We ran MACE-MPA-0 (machine-learned potential) on Ir2Cu3 [No. 166] and found that its bulk elastic modulus is 205 GPa.

When Pd2Ni [C2/m] is calculated with MEAM (force field), the bulk elastic modulus is 187 GPa.

When Ti6NbMoCo4 [No. 139] is calculated with DFT (PBEsol), the bulk elastic modulus is 183 GPa.

When Nb5SiAs2 [No. 140] is calculated with DFT (PBEsol), the bulk elastic modulus is 203 GPa.

We ran HSE06 hybrid DFT on TiTa2WN4 [No. 156] and found that its bulk elastic modulus is 357 GPa.

Experiment gives AgGaS2 (I-42d) a bulk modulus of 60 GPa (isothermal, static compression). We ran HSE06 hybrid DFT on AgGaS2 [P3m1] and found that its bulk elastic modulus is 78 GPa.

We ran DFT (PBEsol) on Pd8SnAs2 [No. 2] and found that its bulk elastic modulus is 173 GPa.

When K2Na2PbO4 [No. 12] is calculated with SevenNet-l3i5 (machine-learned potential), the bulk elastic modulus is 40 GPa.

We ran DFT (PBEsol) on Cs3RbAu4O4 [No. 44] and found that its bulk elastic modulus is 27 GPa.

When Ti5WRu4 [P4/mmm] is calculated with DFT (PBEsol), the bulk elastic modulus is 228 GPa.

When CuSbTe [No. 62] is calculated with PET-OMat-S (machine-learned potential), the bulk elastic modulus is 44 GPa.

When Fe2Rh2Pt5 [No. 69] is calculated with PET-OMat-S (machine-learned potential), the bulk elastic modulus is 82 GPa.